tetragonal NiCo2F6 (P42/mnm) was studied in r²SCAN+U, where its max. phonon frequency equals 533 cm⁻¹, its maximum longitudinal phonon frequency at the Gamma point equals 532 cm⁻¹, its ⟨ωph⟩ equals 278 cm⁻¹, its Debye characteristic temperature from the first moment of the phonon spectrum equals 533 K, its widest gap in the phonon density of states equals 0 cm⁻¹ and its zero-point vibrational energy (ZPVE) equals 51.6 meV/atom. 2H ε-gallium selenide was studied in r²SCAN+rVV10, where its max. phonon frequency equals 310 cm⁻¹, its ⟨ωph⟩ equals 164 cm⁻¹, its Debye characteristic temperature from the first moment of the phonon spectrum equals 315 K, its widest gap in the phonon density of states equals 42 cm⁻¹, its zero-point vibrational energy (ZPVE) equals 30.5 meV/atom and its constant-volume specific heat capacity at 298 K equals 0.315 J/g·K. Experimentally, GaSe (hexagonal, P63/mmc) has a Debye temperature of 190 K (at 0 K). cubic Ni2TiIn (Fm-3m) was studied in r²SCAN, where its max. phonon frequency equals 247 cm⁻¹, its ⟨ωph⟩ equals 160 cm⁻¹, its Debye characteristic temperature from the first moment of the phonon spectrum equals 308 K, its widest gap in the phonon density of states equals 0 cm⁻¹, its zero-point vibrational energy (ZPVE) equals 29.8 meV/atom and its constant-volume specific heat capacity at 298 K equals 0.337 J/g·K. orthorhombic Ba2Si5N8 (Pmn21) was studied in r²SCAN, where its max. phonon frequency equals 1169 cm⁻¹, its maximum longitudinal phonon frequency at the Gamma point equals 1169 cm⁻¹, its ⟨ωph⟩ equals 517 cm⁻¹, its Debye characteristic temperature from the first moment of the phonon spectrum equals 992 K, its widest gap in the phonon density of states equals 9 cm⁻¹ and its zero-point vibrational energy (ZPVE) equals 96.2 meV/atom. Within r²SCAN, orthorhombic SrAg2Ta2O7 (Immm) is found to have a max. phonon frequency of 913 cm⁻¹. hexagonal ScMnGe (P-62m) was studied in r²SCAN, where its max. phonon frequency equals 280 cm⁻¹, its ⟨ωph⟩ equals 182 cm⁻¹, its Debye characteristic temperature from the first moment of the phonon spectrum equals 349 K, its widest gap in the phonon density of states equals 0 cm⁻¹, its zero-point vibrational energy (ZPVE) equals 33.8 meV/atom and its constant-volume specific heat capacity at 298 K equals 0.405 J/g·K. orthorhombic Ga5P3Te2S (Pmm2) was studied in r²SCAN, where its max. phonon frequency equals 392 cm⁻¹, its maximum longitudinal phonon frequency at the Gamma point equals 392 cm⁻¹, its ⟨ωph⟩ equals 204 cm⁻¹, its Debye characteristic temperature from the first moment of the phonon spectrum equals 392 K, its widest gap in the phonon density of states equals 70 cm⁻¹ and its zero-point vibrational energy (ZPVE) equals 38.0 meV/atom. tetragonal EuFe2As2 (europium iron arsenide) (I4/mmm) was studied in r²SCAN (remark: may be too low, without LO-TO splitting), where its max. phonon frequency equals 279 cm⁻¹.